Simulation summary

PBE+D3(BJ) predicts that Re2WMoTe8 in Pm (at 6 GPa) has a volume of 22 Å³/atom.
MACE-MPA-0 (machine-learned potential) gives Sn6S5Se in P-3m1, No. 164 (remark: without LO-TO splitting) a highest zone-center phonon of 232 cm-1.
SevenNet-0+D3(BJ) (machine-learned potential) gives HfZr3O8 in I-42m, No. 121 (+1.5% strain along the [001] axis, no transverse cell relaxation) an energy relative to the unstrained cell of 1.799 meV/atom and a uniaxial stress, positive in tension of 3.328 GPa.
PBE+D3(BJ) gives VSn4S9Se in P3m1, No. 156 (+2.4% (0001) biaxial strain, out-of-plane dimension fixed) a density of states within about 0.4 eV of the Fermi level of 0.215 states/eV per atom, a spin polarisation near the Fermi level of 77.21 %, a largest spin moment on one atom of 1.355 μB, an energy relative to the unstrained cell of 11.13 meV/atom and a mean in-plane stress, positive in tension of 3.259 GPa.
DFT (PBE) gives PdPt2Co3O6 in C2/m, No. 12 ((001) in-plane biaxial strain of +1.2%) a density of states within about 0.4 eV of the Fermi level of 0.272 states/eV per atom.
PBE+U predicts that BaMnF4 in Cmc21, No. 36 has a magnetic moment of 0.0 μB/atom.
DFT (PBEsol) gives Cu2AsBr in P3m1, No. 156 (-1.5% [11-20] uniaxial strain) a volume of 20 Å³/atom.
DFT (PBEsol) gives Pt2GeSi in P21/m, No. 11 a mean distance from the Pt site to its 10 nearest neighbours of 2.703 Å.